crystal	system	theory	remark	result
amorphous In-Zn oxide (In:Zn = 1:1)	Zn atom (with a share of the trapped electrons; neighbours O at 1.95, 1.97 and 2.01 Å; nearest metal In at 2.65 Å; 4.96 Å from the defect) at interstitial H (charge -1; as a hydroxyl; nearest metals Zn at 2.3 Å, In at 2.5 Å, In at 2.6 Å, In at 2.8 Å and In at 2.8 Å)	LAK ΔSCF on r2SCAN geometries	not checked against measurements; a learned potential made the glass; metals trap two of the electrons, and in HSE06 such forms are almost never as stable as charge +1; includes a lasting rearrangement of the glass; without the cell's charged background, about 0.2 eV higher per unit of positive charge	core-level Zn 2p binding-energy shift (relative to its element's mean in the defect-free film) -0.18 eV
amorphous 5:1:6 indium-gallium-zinc oxide	Zn atom (neighbours O at 1.85, 1.96, 1.98 and 2.33 Å; nearest metal In at 2.70 Å; 2.7 Å from the defect) at an O vacancy (charge +2; the missing O was bonded to 3 In and 1 Zn; nearest metals In at 2.4 Å, In at 2.5 Å, Zn at 2.7 Å, In at 2.9 Å and Zn at 3.1 Å)	r2SCAN ΔSCF	not checked against measurements; a learned potential made the glass; without the cell's charged background, about 0.2 eV higher per unit of positive charge	core-level Zn 2p binding-energy shift (relative to its element's mean in the defect-free film) 0.62 eV
amorphous In-Zn oxide (In:Zn = 1:2)	Zn atom (neighbours O at 1.95, 2.03, 2.04 and 2.49 Å; H at 1.69 Å; nearest metal In at 2.89 Å; 1.69 Å from the defect) at interstitial H (charge -1; as H on metal; nearest metals Zn at 1.7 Å, Zn at 1.8 Å, In at 2.1 Å, Zn at 3.1 Å and Zn at 3.7 Å)	LAK ΔSCF on r2SCAN geometries	not checked against measurements; a learned potential made the glass; usually not the lowest form at this charge; without the cell's charged background, about 0.2 eV higher per unit of positive charge	core-level Zn 2p binding-energy shift (relative to its element's mean in the defect-free film) 0.09 eV
amorphous 1:1:4 indium-gallium-zinc oxide	nearest metal to an H on metal at an O vacancy holding two H (charge 0)	HSE06 ΔSCF on r2SCAN geometries	not checked against measurements; a learned potential made the glass; some sites include a lasting rearrangement of the glass	core-level Zn 2p binding-energy shift (relative to its element's mean in the defect-free film, mean over 5 sites where that is Zn) 0.18 eV; core-level Zn 2p binding-energy shift (relative to its element's mean in the defect-free film, lowest of 5 sites where that is Zn) -0.21 eV; core-level Zn 2p binding-energy shift (relative to its element's mean in the defect-free film, highest of 5 sites where that is Zn) 0.48 eV; scatter (1σ) of the core-level Zn 2p binding-energy shift (over 5 sites where that is Zn) 0.29 eV